Simulation summary

| Compound | Space group | System | Functional | Remark | Result |
|---|---|---|---|---|---|
| beta-Si3N4 | P63/m | vacancy of N, charge +2, spin 1/2, on the N site with 3 Si at a mean 1.73 Å, about Cs symmetry, nucleus: N with 3 Si at 1.68 to 1.76 Å, 4.71 Å from the atom with the most spin | r2SCAN on HSE06 geometries | this charge is never the stable one; in a test radical the isotropic part was over 25% off the all-electron value | a_iso(¹⁴N) 13.2 MHz; axial part b of the ¹⁴N hyperfine interaction (A∥ = a_iso + 2b) 2.18 MHz |
| NiSi | Pnma | Fᵢ defect, additional low-energy F_i geometry, neighbours Si ×1 and Ni ×3, nearest pristine-lattice Si site at 1.02 Å | DFT-r2SCAN | - | lowest of the three local vibrational mode energies of F (host atoms fixed) 27 meV; second-lowest of the three local vibrational mode energies of F (host atoms fixed) 43 meV; highest vibrational mode energy ħω of F (host atoms fixed) 63 meV |
| monoclinic O₂Zr | P2₁/c | Hᵢ–Fᵢ, charge 0, C1 symmetry, local vibrational mode: the highest of 2, mainly a stretch of O-H | RPBE at r2SCAN's lattice | the structure may be metastable in r2SCAN | harmonic frequency ω 3529 cm^-1 |
| surface reaction CH₃NH₂_ads → CH₃NH_ads + H_ads on C54-type TiSi₂(131) terminated by both Si and Ti atoms (axis convention a < b < c) | - | - | harmonic transition-state theory on RPBE//rev-vdW-DF2 | - | log10(kf/s⁻¹) at 200 °C 3.5; log10(kf/s⁻¹) at 300 °C 5.1; log10(kf/s⁻¹) at 400 °C 6.3; log10 of the reverse reaction rate per site in s⁻¹ at unit coverages and 300 °C 7.6; log10 of the probability of reaction per surface impingement from the gas at 300 °C -2.6 |
| P in place of one Ir atom 3.8 Å below the Ir(100) surface | - | - | RPBE on rescaled rev-vdW-DF2 geometries | the same calculation in rev-vdW-DF2 missed its lab check on pure metals; the real surface reconstructs, unlike this one | ΔE for host + PH₃(g) → host with P in place of one Ir + 3/2 H₂(g) + Ir(s) 1.56 eV |
| the gas-phase dissociative electron attachment e⁻ + BMe2(AsH3) → BMe2⁻ + AsH3 | - | - | ωB97M-V//ωB97X-D3(BJ) | not checked against measurements; the neutral has a lower form | 0 K thermochemical limit for the reaction 0.37 eV |
| amorphous In-Ga-Zn oxide (In:Ga:Zn = 1:1:4) | - | O atom (bonded to 2 In and 2 Zn; 2.98 Å from the defect) at interstitial H (charge +1; as a hydroxyl; nearest metals Zn at 2.3 Å, Ga at 2.5 Å, Zn at 2.5 Å, In at 2.6 Å and Zn at 2.9 Å) | LAK on r2SCAN geometries | such values missed their lab check; a learned potential made the glass; includes a lasting rearrangement of the glass; the sign means little, as η is near 1 | ¹⁷O C_Q -3.05 MHz |
| 4H-SiC(0001), with one H on each top Si atom, after adsorbing 6.1 O per nm² | - | cell area 0.98 nm² | r2SCAN+rVV10 | a rebuilt layer, which a real surface needn't reach; on the hexagonally stacked one of this polytype's two terraces; this coverage is unstable against its neighbours, or a lower structure was missed | number of cleaved back bonds in the supercell 50 |
| gas-phase reaction BH2(NiPr2) → BH2(NHiPr) + propene | - | - | transition-state theory on r2SCAN-D4//PBE0-D3(BJ) | not checked against measurements | log10[k∞(200 °C)/s⁻¹] -20.8; log10[k∞(300 °C)/s⁻¹] -14.6; log10[k∞(400 °C)/s⁻¹] -10.3 |
| Be-alloyed rock-salt MgO containing 4 Be in place of Mg per 16 formula units | - | one quasi-random cell, (111) film clamped to the lattice of TiN, space group P1, pseudocubic axes a ≤ b ≤ c | PBEsol on r2SCAN+rVV10 geometries | not checked against measurements; for one orientation of the dopants | mean Born effective charge Z*aa of Be 1.83 e; average Born effective charge of Be along the b axis 1.85 e; mean Born effective charge Z*cc of Be 1.79 e; mean Born effective charge Z*aa of Mg 1.98 e; average Born effective charge of Mg along the b axis 1.99 e; mean Born effective charge Z*cc of Mg 1.99 e |
| L12 Al3Li(111) under a thin melt-quenched SiO2 layer | - | 38×10¹⁸ atoms/m² layer, arithmetic mean of 2 samples, lateral supercell area 111 Å² | DFT-r2SCAN | a learned potential made the layer | mean Al–O bond distance across the interface between added atoms and substrate 1.83 Å; mean Al–Si bond distance across the interface between added atoms and substrate 2.52 Å; mean Li–O bond distance across the interface between added atoms and substrate 2.02 Å; mean Li–Si bond distance across the interface between added atoms and substrate 2.75 Å |
| CF₂ adsorbate on the (101) surface of α-cristobalite SiO₂ with a single silanol coverage of 4.9 per nm² | - | coverage 0.61 per nm², reacted: CHOF2 (with OH from the surface, on Si) | ωB97M-V//r2SCAN+rVV10 | the same calculation in r2SCAN+rVV10 missed its lab check; other products may be lower | adsorption energy with surface reaction, referenced to the gas-phase molecule (exothermic negative) -1.39 eV |
| diffusion of subsurface O toward the Ru(0001) surface | - | initial state: most stable subsurface site down to 2.15 Å, final state: most stable surface site, 1.7 O atoms nm⁻² | BEEF-vdW on rescaled rev-vdW-DF2 geometries | - | overall classical barrier height (ZPE excluded) 0.38 eV |
| H-containing amorphous SiBCN (8 at.% H, simulated as Si₂₈B₂₄N₅₄C₈H₁₀) | - | reaction Si-N + HF → Si-F + H-N of one molecule with one Si-N bond, single site selected for low ETS, d(Si–N) = 1.86 Å, attacked Si bonded to 3 N + 1 C, leaving N to 3 Si, ∠Si–N–Si = 107° and 119° from this bond | r2SCAN+rVV10 | this method missed its lab check on reaction energies; the glass is a bond-switching model; this glass's gap and easiest reactions may be those of defects; the attacked bond doesn't fully break | ΔE_rxn (vs. free molecule + empty glass, negative = favourable) -2.22 eV |
| OH-terminated amorphous Al₂O₃ (7.2 OH nm⁻²) | - | reaction MoCp2H2 → MoH(C5H5)2* + H* (MoCp2H2 = bis(cyclopentadienyl)dihydridomolybdenum), cell footprint 1.11 nm², gas pressure set to 10 Pa | transition-state theory on HSE06-D3(BJ)//r2SCAN+rVV10 | r2SCAN+rVV10 missed its lab check on sticking probabilities; one patch of a glass that a learned potential made; the slab has a lower form; with estimated vibrations | decadic logarithm of the rate coefficient in s⁻¹ for reaction out of the adsorbed state at 250 °C -7.5 |
| gas-phase reaction NH3 → NH2 + H | - | - | a collision-limit estimate on PBE0-D3(BJ) with Lindemann falloff | not checked against measurements | log k upper limit (base 10, k in s⁻¹) at 300 °C and 100 Pa N₂ -28.5 |